Q: What does r2SCAN give for ordered Sc0.8Ga0.2N (space group I4/m) (remark: doubtful)?
A: The mean electron effective mass is 0.37 electron masses.